1. orthorhombic titanium monosilicide in Pnma, Sn at an interstitial site: r2SCAN meta-GGA (remark: not checked against measurements; it pushes an atom of Si off its site) heat of solution of Sn from bulk tin 5.80 eV
2. C2/m β-Ga₂O₃ with 4.17% Pb-for-Ga substitution (1.6×10²¹ dopants per cm³), periodic array of neutral dopants, site beside 6 O, at the undoped r2SCAN lattice, site symmetry m, no spin-orbit coupling: HSE06 on r2SCAN geometries (remark: not checked against measurements; another form is close in energy, and other methods may prefer it) ΔE_VBM (doped minus undoped, host cores aligned) -0.010 eV, fraction of spectral weight preserved at the valence band edge 89 %, Pb character at the top of the valence band 0.5 %, Ev(minority spin) − Ev(majority spin) 0.042 eV
3. tetragonal copper dialuminide in I4/mcm, pair of substitutional manganese atoms on the Cu sublattice, θ phase structure, 96-site supercell: RPBE on rescaled r2SCAN geometries (remark: not checked against measurements; the functionals find different magnetic states) binding energy (most stable structure identified, positive for attraction and negative for repulsion) 0.242 eV
4. quartz (silicon dioxide) in P3₂21, complex formed by substitutional Sn on the Si site and Cu at an interstitial site, charge +2, spin 1/2, about C1 symmetry, nucleus: O with 2 Si at 1.62 to 1.65 Å, 2.58 Å from the atom with the most spin: r2SCAN on HSE06 geometries CQ(¹⁷O) -4.61 MHz, N↑ − N↓ in the atom's Voronoi cell 0.015 electrons
5. ordered Hf₀.₅Zr₀.₅O₂ in Pc, complex formed by substitutional La on the Hf site and substitutional Mg on the Hf site, polar orthorhombic phase, Hf and Zr in alternate (001) planes, charge 0, spin 1/2, about C1 symmetry, nucleus: O with 2 Zr at 2.09 to 2.10 Å, 1 O at 2.15 Å and 1 Hf at 2.58 Å, with the most spin: PBEsol on HSE06 geometries (remark: a lower, rearranged state exists) Fermi contact hyperfine coupling a_iso of ¹⁷O -28.2 MHz, anisotropic part b of the ¹⁷O hyperfine interaction (A∥ = a_iso + 2b) -78.8 MHz, CQ(¹⁷O) -7.52 MHz, N↑ − N↓ in the atom's Voronoi cell 0.511 electrons
6. clean Mo(110) surface, C atom (bonded to 3 H and C; one of 2 alike) of intact adsorbed HNEt2, coverage 0.89 per nm²: RPBE ΔSCF on r2SCAN+rVV10 geometries (remark: not checked against measurements) core-level C 1s binding-energy shift (relative to C bonded to 3 H and C in gaseous HNEt2, after adding the adsorbate-free surface's work function) -1.02 eV
7. zinc-blende ZnS, substitutional N on the S site, net spin 1 μB at charge +2 and 0 μB at charge +1: DD-r2SCAN (remark: it has rearranged away from the named sites; such values missed their lab check) vertical optical emission energy, conduction band to defect, charge +2 before capture 2.54 eV, vertical optical ionization energy, hole to the valence band, initial charge state +2 1.40 eV
8. amorphous Ga-Zn oxide (Ga:Zn = 5:1), O atom (bonded to 3 Ga at 1.85 to 2.00 Å), defect-free, quenched sample 4: LAK on r2SCAN geometries (remark: such values missed their lab check; a learned potential made the glass) ¹⁷O quadrupole coupling constant (C_Q) 3.97 MHz
9. amorphous In-Ga oxide (In:Ga = 2:1), O atom (neighbours In at 2.06 Å (which has 4 O), In at 2.06 Å (5 O), In at 2.12 Å (6 O)), defect-free, quenched sample 7, 1 eV broadening, energy scale calibrated to ZnO's measured peak: r2SCAN with half a core hole (remark: such values missed their lab check; a learned potential made the glass) O K-edge onset energy (σ = 0.25 Mb) 531.15 eV, normalized first moment of the O K-edge XAS spectrum over 528–548 eV 538.56 eV, energy position of peak 1 of 4 in the O K-edge X-ray absorption near-edge structure 532.8 eV, O K-edge XAS peak position (peak 2 of 4) 535.3 eV, O K-edge XAS peak energy E_peak (3rd of 4) 537.8 eV, O K-edge XANES peak energy (peak 4 of 4) 545.6 eV
10. amorphous oxide with a metal composition of In:Ga:Zn = 2:1:2, In atom (bonded to 5 O and 1 H; to 6 O without the defect; 1.97 Å from the defect) at an O vacancy holding one H (charge +1; as H on metal; the missing O was bonded to 2 In and 1 Zn; nearest metals In at 2.0 Å, Zn at 2.1 Å, In at 2.1 Å, Zn at 2.9 Å and Ga at 3.6 Å): LAK on r2SCAN geometries (remark: such values missed their lab check, which had only other elements; a learned potential made the glass) ¹¹⁵In NMR quadrupolar coupling parameter C_Q -40 MHz
11. cubic gallium(III) arsenide in F4̄3m, P_As at the As core of the 30° Shockley partial dislocation, Burgers vector 1/6⟨112⟩, line along ⟨110⟩, glide plane (111), core structure: glide set, with its core atoms paired along the line, one defect per 16.0 Å of line: r2SCAN meta-GGA (remark: this method missed its lab check in Si) Eb to the dislocation (Eb > 0 attractive), EF − E_VBM = 0.1 eV 0.11 eV, Eb to the dislocation (Eb > 0 attractive), EF − E_VBM = 0.65 eV 0.11 eV
12. diamond cubic elemental silicon, complex formed by substitutional Ga and Mn at an interstitial site, charge 0, spin 2, about Cs symmetry, nucleus: Si with 3 Si at 2.35 to 2.39 Å, 1 Ga at 2.47 Å and 1 Mn at 2.70 Å, 2.7 Å from the atom with the most spin, mean of 2 alike: PBEsol on HSE06 geometries N↑ − N↓ in the atom's Voronoi cell 0.063 electrons
13. baddeleyite (zirconium oxide), complex formed by substitutional Cl on the O site and substitutional F on the O site, charge +1, spin 1/2, on the O site with 3 Zr at a mean 2.09 Å and the O site with 3 Zr at a mean 2.09 Å, about C1 symmetry, nucleus: Zr with 7 O at 2.05 to 2.26 Å, 3.23 Å from the atom with the most spin: PBEsol on HSE06 geometries N↑ − N↓ in the atom's Voronoi cell 0.063 electrons
14. amorphous oxide with a metal composition of In:Ga:Zn = 2:1:3, O atom (bonded to 2 In and 2 Zn; to 1 In and 3 Zn without the defect; 3.52 Å from the defect) at an O vacancy holding two H (charge +2; as one H on metal and a hydroxyl; the missing O was bonded to 1 Ga and 3 Zn; nearest metals Zn at 1.9 Å, Zn at 2.0 Å, Zn at 2.3 Å, Ga at 3.1 Å and Zn at 3.4 Å): HSE06 on r2SCAN geometries (remark: such values missed their lab check; a learned potential made the glass) ¹⁷O quadrupole coupling constant (C_Q) 2.10 MHz
15. gas-phase oxidative addition Rh(EtCp)(CO) + HBr → RhH(EtCp)Br(CO): ωB97X-D3(BJ) q_Hirshfeld(Rh) in the product 0.31 e
16. amorphous oxide with a metal composition of In:Ga:Zn = 1:3:2, O atom (neighbours Ga at 1.78 Å (which has 4 O), In at 2.04 Å (5 O), In at 2.13 Å (5 O)), defect-free, quenched sample 8: LAK ΔSCF on r2SCAN geometries (remark: not checked against measurements; a learned potential made the glass) O 1s core-level shift (CLS) from the mean O binding energy in the pristine film -0.45 eV
17. oxidative addition reaction IrH(PF₃)₃ + H₂O → IrH₂(OH)(PF₃)₃ in the gas phase: ωB97X-D3(BJ) ΔSr(T = 298 K, P = 1 bar) -161.9 J/(mol K), ZPE correction to ΔH_rxn 6.6 kJ mol⁻¹
18. reaction Al(N(CH3)2)* + H* → Al* + HN(CH3)2* on Al-terminated D023-ZrAl3(110): rev-vdW-DF2 (remark: this method missed its lab check; the saddle is only one stage's, and another may be higher; DFT didn't follow the whole path) activation energy relative to the separately adsorbed reactants 1.65 eV
19. bare (010) surface of β-Ga₂O₃, band of the antisymmetric deformation of CH3 bonded to N (4 modes per cell) at the reacting site after the step SiMe3(NMe2) → SiMe3* + NMe2*, 1.4 nm² cell: r2SCAN+rVV10 (remark: such values missed their lab check in r2SCAN+rVV10; the product may have lower forms) ν̃_harm of the band's lowest-wavenumber component 1484 cm^-1, harmonic frequency ω of the band's highest-frequency mode 1507 cm^-1, band position in the harmonic approximation with the electric vector perpendicular to the surface 1503 cm^-1, harmonic wavenumber for an electric field parallel to the surface 1497 cm^-1
20. a-GaZnO (Ga:Zn = 2:1), Ga atom (bonded to 4 O; 3.73 Å from the defect) (the lower in coupling of 2 such) at an O vacancy holding one H (charge -1; as H on metal; the missing O was bonded to 3 Ga; nearest metals Ga at 1.6 Å, Ga at 1.7 Å, Ga at 2.2 Å, Zn at 3.3 Å and Ga at 3.5 Å): LAK on r2SCAN geometries (remark: such values missed their lab check; a learned potential made the glass; metals trap two of the electrons) nuclear quadrupole coupling constant C_Q of ⁷¹Ga -12.7 MHz
21. Si-doped γ-InSe (space group R3m), 6.25% Si on the In sublattice, 1.1×10²¹ cm⁻³, bulk layered crystal, periodic array of neutral dopants, site beside 3 Se and 1 In (in its layer's upper half, along z), at the undoped r2SCAN+rVV10 lattice, site symmetry 3m, no spin-orbit coupling: HSE06 on r2SCAN+rVV10 geometries (remark: this method missed its lab check; another form is close in energy, and other methods may prefer it) theoretical energy gap change due to doping, between the band edges of host character -0.342 eV
22. gas-phase abstraction Ru(EtCp)2 + F → Ru(cyclo[C(CHCH3)CHCHCHCH])(EtCp) + HF: transition-state theory with Eckart tunneling on ωB97M-V//ωB97X-D3(BJ) (remark: not checked against measurements; in ωB97M-V at 300 °C it's limited by collisions, so only an upper bound; overstated, as the saddle lies below the reactants; another path may be far faster) log10 rate constant (cm3 molecule-1 s-1, 100 °C, high-P limit) -9.3, log10 rate constant (cm3 molecule-1 s-1, 200 °C, high-P limit) -9.2, log10 rate constant (cm3 molecule-1 s-1, 300 °C, high-P limit) -9.2, log10 rate constant (cm3 molecule-1 s-1, 400 °C, high-P limit) -9.2
23. 4H-carborundum in P6₃mc, Ag at an interstitial site, 4H polytype, charge 0, spin 1/2, about Cs symmetry, nucleus: C with 3 Si at 1.77 to 1.85 Å and 1 Ag at 2.00 Å, 3.34 Å from the atom with the most spin: DD-PBE0 on HSE06 geometries (remark: this charge is never the stable one) carbon-13 contact hyperfine coupling 6.01 MHz, dipolar ¹³C hyperfine coupling constant T (A∥ = a_iso + 2T) 6.20 MHz, N↑ − N↓ in the atom's Voronoi cell 0.057 electrons
24. amorphous oxide with a metal composition of In:Ga:Zn = 2:3:1, Zn atom (bonded to 4 O; 4.00 Å from the defect) at interstitial H (charge -1; as H on metal; nearest metals Ga at 1.6 Å, Ga at 2.3 Å, Ga at 2.5 Å, Ga at 2.7 Å and Ga at 3.0 Å): LAK on r2SCAN geometries (remark: such values missed their lab check; a learned potential made the glass; usually not the lowest form at this charge) zinc-67 quadrupolar coupling C_Q 21.0 MHz